First-principles data

Formula & Space group & Case & Theory & Remark & Result \\
\hline
YRhTe & F$\bar{4}$3m, #216 & - & DFT-LDA & without LO-TO splitting & maximum zone-center phonon frequency (no LO-TO splitting) 195 cm⁻¹ \\
TaW$_3$Nb$_2$ & Cmm2, #35 & - & r2SCAN meta-GGA & - & electron-phonon coupling constant λ 0.615; electron mean free path λ (300 K) 7.464 nm \\
Mg2GaAsN4 & Pmn21 & - & DFT-LDA & - & effective mass of electrons 0.23 mₑ \\
AlGeS$_2$ & R$\bar{3}$m, #166 & - & PET-OMAD-S (machine-learned potential) & - & G$_{VRH}$ 53.91 GPa; polycrystalline Young's modulus (Hill) 128.9 GPa; elastic constant C$_{11}$ 128.7 GPa; elastic constant C$_{12}$ 34.06 GPa; elastic constant C$_{13}$ 24.27 GPa; elastic constant C$_{33}$ 227.9 GPa \\
tetrapalladium sulfide (Pd$_4$S) & P$\bar{4}$2$_1$c, #114 & - & PBEsol+DMFT & - & largest long-lived d-shell local moment in the paramagnetic state 0.033 μ_B; largest unscreened (instantaneous) d-shell local moment 0.713 μ_B; mass enhancement factor 1.091 \\
PtRhCuAl$_3$ & Pmm2, #25 & in the unit cell of PtAgCuAl$_3$ & r2SCAN meta-GGA & - & mean distance to the closest neighbouring atom 2.518 Å; average distance from the Rh site to its 10 nearest neighbors 2.803 Å \\
beryllium sulfide (BeS) & P$\bar{3}$m1, #164 & under biaxial strain of -2% in the (0001) plane & HSE06+D3 & - & ε$_⊥$ (normal to the (0001) plane) 0.380 % \\
Sc$_2$SSe$_2$ & Immm, #71 & - & GGA-PBEsol & - & Debye temperature from elastic constants 345.0 K \\
Fe$_4$PdPt$_3$ & I4/mmm, #139 & - & PET-OMat-S (machine-learned potential) & - & G$_{VRH}$ 85.34 GPa; polycrystalline Young's modulus (Hill) 222.2 GPa; elastic constant C$_{11}$ 324.1 GPa; elastic constant C$_{12}$ 64.77 GPa; elastic constant C$_{13}$ 153.7 GPa; elastic constant C$_{33}$ 298.7 GPa \\
AlB$_2$P$_3$ & P3m1, #156 & - & SevenNet-0 (machine-learned potential) & - & cell volume per atom 14.3 Å³/atom \\
TiZrTa$_2$Si$_2$ & I4mm, #107 & - & r2SCAN+SOC & - & cell volume per atom 17.4 Å³/atom \\
MgCdZn$_2$S$_4$ & R3m, #160 & - & GGA-PBEsol & - & calculated band gap E$_g$ 1.60 eV \\